DFT results

| compound | space group | system | theory | remark | result |
|---|---|---|---|---|---|
| TeO⁻ formation by electron attachment to gas-phase TeOBr with loss of a neutral bromine atom | - | - | CCSD(T)//ωB97X-D3(BJ) | not checked against measurements | thermodynamic threshold (T = 0 K) 0.31 eV |
| the reaction Ru(PhEt)(chd)* → Ru(chd)* + PhEt* on Ru(0001) precovered with 0.6 PhEt per nm² | - | 1.59 nm² cell, PhEt: ethylbenzene, chd: 1,3-cyclohexadiene | r2SCAN+rVV10//rev-vdW-DF2 | the same calculation in rev-vdW-DF2 missed its lab check on clean surfaces' barriers; any barrier to entering the layer is left out; DFT didn't follow the whole path | transition-state energy relative to the gas-phase reactant -1.03 eV |
| 10-cation-layer unsupported (110) slab of anatase TiO$_{2}$ (space group I41/amd) | - | bare | HSE06 on r2SCAN+rVV10 geometries | not checked against measurements | surface formation energy (mean of both faces) 1.22 J/m²; abs(E$_{vac}$(top face) − E$_{vac}$(bottom face)) 0.00 eV |
| bare (10-10) face of AlN | - | Cl atom (in ClMoO2; bonded to Mo) of the adsorbed product of the step MoO2Cl2 → MoO2Cl* + Cl*, coverage 1.08 per nm² | r2SCAN+rVV10 | the product may have lower forms | d_Cl-Mo 2.28 Å; height h above the top non-H atom of the adsorbate-free slab 3.3 Å |
| indium and niobium co-doped HfO$_{2}$, antipolar orthorhombic phase (Pbca), at 3.12% and 3.12% of cation sites, respectively | - | stress-free, one quasi-random Hf30InNbO64 cell | r2SCAN+rVV10 | - | effective coordination number around In 6.8; average bond length l$_{av}$ of In 2.203 Å; effective coordination number around Hf 6.8; average bond length l$_{av}$ of Hf 2.133 Å; effective coordination number around Nb 6.6; average bond length l$_{av}$ of Nb 2.049 Å |
| amorphous In-Ga oxide (In:Ga = 1:2) | - | Ga atom (neighbours O at 1.83, 1.93, 1.93 and 2.34 Å; H at 1.53 Å; nearest metal Ga at 3.00 Å; 1.53 Å from the defect) at an O vacancy holding one H (charge -1; as H on metal; the missing O was bonded to 1 In and 3 Ga; nearest metals In at 2.0 Å, Ga at 2.1 Å, Ga at 2.2 Å, Ga at 2.4 Å and Ga at 3.2 Å) | DFT-r2SCAN | not checked against measurements; a learned potential made the glass; metals trap two of the electrons, and in HSE06 such forms are almost never as stable as charge +1; without the cell's charged background, about 0.2 eV higher per unit of positive charge; with the core hole its sign may differ | ΔE$_{B}$(Ga 1s, initial state) with respect to the pristine-film Ga average -0.18 eV; initial-state contribution to the Ga 1s binding energy shift, referenced to the same atom with no defect present -0.47 eV |
| elementary step SiHF* + * → SiF* + H* on Ir(211) | - | - | RPBE//rev-vdW-DF2 | the saddle is mainly another motion than the bond's breaking | forward barrier E$_{a}$,fwd, referenced to the adsorbed reactant 0.17 eV |
| monoclinic HfO2 | P21/c | interstitial H next to interstitial O, charge +1, at a 3-fold site of O, C1 symmetry, local vibrational mode: the highest of 4, mainly a stretch of O-H | HSE06 at r2SCAN's lattice | - | harmonic vibrational frequency 3594 1/cm |
| F–H bond scission in adsorbed HF on Mo(110) with a F precoverage of 10.7 × 10^14 cm⁻² | - | 1.12 nm² cell | harmonic transition-state theory on RPBE//rev-vdW-DF2 | the layer rearranges into a higher form than its reference, and a lower one may exist; the layer has a lower arrangement that the search missed | log10(k$_{rev}$/s⁻¹) at 300 °C, per site at unit coverages -0.4 |
| hydrogenated a-SiCN containing 39 atom % H (Si$_{36}$N$_{22}$C$_{28}$H$_{54}$ supercell) | - | reaction Si-C + NH3 → Si-NH2 + H-C of one molecule with one Si-C bond, at one 1.85 Å bond picked as typical, with the attacked Si bonded to 1 H, 1 N and 2 C, and the leaving C to 1 H and 3 Si at angles of 106°, 110° and 116° to the bond, with the molecule beside it, before it reacts | r2SCAN+rVV10 | the glass is a bond-switching model | distance between the attacked Si and the leaving C 1.85 Å; internuclear distance r between the attacked silicon and the nitrogen of the attacking molecule 4.56 Å; separation between the incoming molecule's N and the transferred H 1.02 Å; d(C_leaving–H_transferred) 5.54 Å |
| gaseous AlMe2(vinyl) | - | name: dimethyl(vinyl)aluminium | binary-encounter-Bethe (BEB) theory on Hartree-Fock orbitals with an ωB97M-V threshold | not checked against measurements | Maxwellian electron-impact ionization rate coefficient at T$_{e}$ = 2 eV 3.5e-16 m³/s; Maxwellian electron-impact ionization rate coefficient at T$_{e}$ = 3 eV 2.9e-15 m³/s; Maxwellian electron-impact ionization rate coefficient at T$_{e}$ = 5 eV 1.9e-14 m³/s; Maxwellian electron-impact ionization rate coefficient at T$_{e}$ = 10 eV 1e-13 m³/s |
| t-ZrO$_{2}$:La (P42/nmc) with 6.25% La on the cation sublattice and 1.56% charge-compensating V_O on the O sublattice | - | clamped to the polar phase's (111) plane at -3% biaxial strain, in its own lowest orientation, one quasi-random Zr30La2O63 cell | r2SCAN+rVV10 | this method missed its lab check; the tetragonal cell is distorted, and is tetragonal only on average; functionals disagree widely | average low-frequency dielectric constant at constant strain 38.2; clamped out-of-plane static dielectric constant, with the fourfold axis tilted about 55° from the normal 48.3; lowest principal low-frequency permittivity at constant strain, electronic plus ionic 19.2; intermediate principal value of the clamped static dielectric tensor 33.9; largest principal static dielectric constant at fixed strain 61.6 |
| aqueous conversion of [Al(C3H2O4)(H2O)4]⁺ (octahedral, singlet, ligand bound by 2 carboxyl O) to [Al(C3H3O4)(OH)(H2O)4]⁺ (octahedral, singlet, ligand bound by 1 carboxyl O, protonated at carboxyl O) | - | balanced by liquid water; ligand, in any protonation state: malonate | r2SCAN-D4/SMD//B3LYP-D4 with no outer waters | not checked against measurements | ΔG⦵ at 25 °C 29.5 kJ mol⁻¹ |
| wurtzite-type Al$_{0.67}$Sc$_{0.33}$N with gadolinium substituted on 4.17% of the cation sites | - | stress-free, one quasi-random Al30Sc16Gd2N48 cell | HSE06 on r2SCAN+rVV10 geometries | this method missed its lab check; 4f levels left out | calculated bandgap energy (counting any defect levels) 4.43 eV |
| SiO$_{2}$ (amorphous, 4.1 surface OH per nm²) | - | C atom (in a molecule with no bond to the surface; bonded to O and Ru; C-O 1.14 Å, C-Ru 1.93 Å; one of 2 alike) of intact adsorbed tricarbonyl(1,3-cyclohexadiene)ruthenium, coverage 0.69 per nm² | PBEsol ΔSCF on r2SCAN+rVV10 geometries | its lab check passed, but had no case like this; one small patch, and a learned potential made the glass; the surface is metastable, as it has a lower form | C 1s BE (vs. E$_{vac}$ of the adsorbate-free surface, one-point calibration to experiment) 292.70 eV |
| amorphous Ga-Zn oxide (Ga:Zn = 1:5) | - | O atom (neighbours Zn at 1.98 Å (which has 3 O), Zn at 1.99 Å (4 O), Zn at 2.01 Å (4 O), Zn at 2.07 Å (4 O); 2.41 Å from the defect) at an O vacancy holding two H (charge +1; as two H on metals; the missing O was bonded to 2 Ga and 1 Zn; nearest metals Ga at 1.7 Å, Zn at 1.8 Å, Ga at 2.9 Å, Zn at 3.5 Å and Zn at 3.5 Å) | DFT-r2SCAN | a learned potential made the glass; this form is never the stable one in HSE06 | local s spin magnetization inside the PAW sphere 0.004 electrons; p component of the local spin magnetization in the PAW sphere 0.116 electrons |
| reaction Ru(tmm)(CO)2* → Ru(CO)2* + tmm* on Al-terminated RuAl(100) | - | tmm: trimethylenemethane | harmonic transition-state theory on rev-vdW-DF2 | this method missed its lab check on barriers | log10(k$_{rev}$/s⁻¹) at 300 °C, per site at unit coverages 7.5 |
| 4H-SiC | P63mc | Mg on Si's site next to a vacancy of Si, 4H polytype, charge +1, spin 3/2, on the quasi-cubic site of Si and the quasi-cubic site of Si, about C1 symmetry, nucleus: Si with 4 C at 1.83 to 1.90 Å, 1.83 Å from the atom with the most spin | PBEsol on HSE06 geometries | a state with opposed spins is lower; the ground state is unsure; the isotropic part lacks core polarization | Fermi-contact hyperfine coupling a for silicon-29 8.31 MHz; anisotropic part b of the silicon-29 hyperfine interaction (where A∥ = a + 2b) 0.13 MHz |
| gas-phase reaction [AlMe2(NMe2)]2 → 2 AlMe2(NMe2) | - | - | a collision-limit estimate on r2SCAN-D4//PBE0-D3(BJ) | not checked against measurements | upper-limit estimate of log10(k$_{∞}$ / s⁻¹) at T = 200 °C -4.1; upper-limit estimate of log10(k$_{∞}$ / s⁻¹) at T = 300 °C 0.1; upper-limit estimate of log10(k$_{∞}$ / s⁻¹) at T = 400 °C 3.0 |
| gaseous InH2Cl | - | name: chlorodihydridoindium | ωB97X-D3(BJ) | - | harmonic normal-mode frequency no. 1 of 6 counted from the lowest 363 1/cm; harmonic normal-mode frequency no. 2 of 6 counted from the lowest 410 1/cm; harmonic normal-mode frequency no. 3 of 6 counted from the lowest 554 1/cm; harmonic normal-mode frequency no. 4 of 6 counted from the lowest 596 1/cm; harmonic normal-mode frequency no. 5 of 6 counted from the lowest 1918 1/cm; harmonic normal-mode frequency no. 6 of 6 counted from the lowest 1920 1/cm |
| Si$_{2}$N$_{2}$O with an amorphous structure | - | reaction Si-O + HF → Si-F + H-O of one molecule with one Si-O bond, at one 1.63 Å bond picked for a low transition state, with the attacked Si bonded to 3 O and 1 N, and the leaving O to 2 Si at an angle of 122° to the bond | transition-state theory on r2SCAN+rVV10 | not checked against measurements; a learned potential made the glass; the attacked bond doesn't fully break; no tunnelling or back reaction | log10 of the pre-exponential factor in s⁻¹ at 25 °C, including the zero-point contribution 13.6; log10(k/s⁻¹) at 400 °C, with the molecule already next to the bond 6.2; log10 per-bond rate (s⁻¹, equilibrated with 1 bar of gas, 400 °C) 3.6; log10 of the pre-exponential factor in s⁻¹ at 400 °C, including the zero-point contribution 12.9; log10(k/s⁻¹) at 900 °C, with the molecule already next to the bond 8.8; log10 per-bond rate (s⁻¹, equilibrated with 1 bar of gas, 900 °C) 4.5 |
| the transition state of the gas-phase reaction CH3CH2SH + SiH(NH2)3 → H2 + Si(NH2)3(SCH2CH3) | - | singlet path; second reactant: a molecular model of a hydride on nitride; surface modeled: silicon nitride | ωB97X-D3(BJ) | - | r(Si–S) for the bond being formed 2.53 Å; Mayer bond order between the bond-forming Si and S atoms 0.59 |
| the gas-phase reaction NbF5 + SiH4 → NbHF4 + SiH3F | - | - | ωB97M-V//PBE0-D3(BJ) | not checked against measurements | reaction enthalpy at 298 K 41.4 kJ mol⁻¹; Gibbs free energy of reaction at 298 K and 1 bar 34 kJ mol⁻¹; Gibbs free energy of reaction at 500 K and 1 bar 29 kJ mol⁻¹; Gibbs free energy of reaction at 700 K and 1 bar 25 kJ mol⁻¹ |
| Ta(NH$_{2}$)F$_{5}$* → Ta(NH)F$_{5}$* + H* on the N-terminated ε-TaN(10-11) surface | - | - | harmonic transition-state theory on rev-vdW-DF2 | this method missed its lab check on barriers; a bond is so stretched that an adsorbate may be little more than its pieces; the barrier may be far too high, as the path may not begin at the reactant's lowest pose; further bonds break past the saddle | 200 °C forward rate constant, log10(k/s⁻¹) -2.5; 300 °C forward rate constant, log10(k/s⁻¹) 0.4; 400 °C forward rate constant, log10(k/s⁻¹) 2.5 |
| cubic indium oxide | - | Ni$_{In}$ defect, charge -1, spin 1, on the In site with 6 O at a mean 2.18 Å, about S6 symmetry, nucleus: O with 4 In at 2.13 to 2.23 Å, 4.55 Å from the atom with the most spin, mean of 6 alike | DFT-HSE06 | - | principal component of A(¹⁷O) with the smallest absolute value -0.23 MHz; intermediate-magnitude principal value of the ¹⁷O hyperfine tensor -0.34 MHz; oxygen-17 hyperfine interaction tensor eigenvalue farthest from zero -0.87 MHz; core spin-polarisation contribution to A$_{iso}$(¹⁷O) 0.10 MHz |
| reaction of the HF$_{2}$⁻ anion with ZrF$_{3}$–OZr(OH)$_{3}$ (model compound for ZrO$_{2}$) that cleaves the Zr–O linkage in water | - | 3 further explicit waters, etchant at 1 mol/L, a path on which the metal first binds the new group | ωB97M-V/C-PCM//B3LYP-D4 | this method missed its lab check; the metal has fewer neighbors than in many solids, so may react far more easily than its film; the metal may hold too few waters; ωB97M-V's barriers on metals are below measured ones; forms with a further bridge, which can be much lower, were left out | effective activation Gibbs energy at 25 °C (maximum rise above the lowest preceding minimum, reactants included) 50.7 kJ mol⁻¹; per-bond log10 TST rate (rate in s⁻¹) for 1 M etchant at T = 25 °C 3.9 |
| bare Ru(0001) vs. methylated amorphous SiO$_{2}$ standing in for SiOCH, σ(Si-CH$_{3}$) = 2.8 nm⁻², σ(OH) = 1.4 nm⁻² | - | initial uptake of dicarbonyl(cyclopentadienyl)(ethyl)ruthenium after the inhibitor acetylacetone (enol) (100 Pa; a full layer wherever it stays), precursor at 10 Pa | transition-state theory on rev-vdW-DF2//r2SCAN+rVV10 (no better than guessing on published processes) | this method missed its lab check on sticking probabilities; first steps on ideal surfaces, not a film's selectivity; one patch of a glass that a learned potential made; the slab may have a lower form; this approach missed its lab check on selectivity; uptake on Ru(0001) may be too high | log10 of the uptake rate ratio of Ru(0001) to SiOCH at 150 °C 0.8; log10 of the uptake rate ratio of Ru(0001) to SiOCH at 250 °C -0.5; log10 of the uptake rate ratio of Ru(0001) to SiOCH at 350 °C -1.0 |
| an isolated pair of neutral He and Cu atoms | - | lowest electronic state found, positive if the Cu end is positive | scalar-relativistic r2SCAN | - | μ at 0.6 Å separation -1.38 D; μ at 0.7 Å separation -1.71 D; μ at 0.8 Å separation -2.00 D; μ at 0.9 Å separation -2.21 D; μ at 1 Å separation -2.33 D; μ at 1.1 Å separation -2.39 D |
| otherwise Cl-terminated Si(001)-2×1 | - | band of the Se-H stretch of SeH bonded to Si (one mode per cell) at the reacting site after the step H2Se(g) → SeH* + H* (at the two atoms of one dimer (bare Si and bare Si)), 2.4 nm² cell | r2SCAN+rVV10 | the product may have lower forms | harmonic frequency 2388 1/cm; anharmonic wavenumber ν̃_anh (Morse approximation) 2293 1/cm; harmonic frequency with H replaced by D 1700 1/cm |
| Nb (niobium) | Im-3m, #229 | Y on Nb's site at the coherent twin boundary on (112), after sliding sideways from the ideal structure | PBEsol on r2SCAN geometries | not checked against measurements; the reference site may not be converged | segregation energy at the site closest to the fault plane (negative = bound) -0.218 eV |
| zinc-blende SiGe | F-43m | P on Ge's site next to a vacancy of Si, an ordered alloy, charge 0, spin 1/2, about Cs symmetry, nucleus: Si with 4 Ge at 2.40 to 2.41 Å, 6.1 Å from the atom with the most spin, mean of 2 alike | r2SCAN on HSE06 geometries | the isotropic part lacks core polarization | Fermi-contact hyperfine coupling a for silicon-29 -14.1 MHz; anisotropic part b of the silicon-29 hyperfine interaction (where A∥ = a + 2b) -2.47 MHz |
| gas-phase protolysis Ir(C2H4)2Cp + HCOOH → Ir(C2H4)2(HCOO) + CpH | - | - | PBE0-D3(BJ)//ωB97X-D3(BJ) | the same calculation in ωB97M-V missed its lab check on activation energies; the saddle lies below the separated products | activation enthalpy at 298 K relative to the separated reactants on the singlet surface 104.6 kJ mol⁻¹ |